| Compound | Space group | System | Functional | Result |
|---|---|---|---|---|
| YRu3Si2 | P6/mmm | -3% biaxial strain in the (0001) plane, other dimensions held | DFT (PBEsol) | total energy per atom referenced to zero strain 40.70 meV/atom; average of the two in-plane principal stresses (tension taken as positive) -14.41 GPa |
| PtAsF | - | sheet, +1.5% uniaxial strain in its plane, at right angles to a shortest lattice vector | DFT (PBEsol) | total energy per atom referenced to zero strain 0.837 meV/atom; 2D uniaxial stress σ (positive in tension) 0.647 N/m |
| trigonal Mo₂Se₃Te | P3m1 | -2% (0001) biaxial strain | PBE+D3(BJ) | total energy per atom referenced to zero strain 11.37 meV/atom; average of the two in-plane principal stresses (tension taken as positive) -4.408 GPa |
| orthorhombic VW₃ | Cmmm | +2.4% (010) biaxial strain | PET-OMAD-S (machine-learned potential) | total energy per atom referenced to zero strain 20.45 meV/atom; average of the two in-plane principal stresses (tension taken as positive) 8.750 GPa |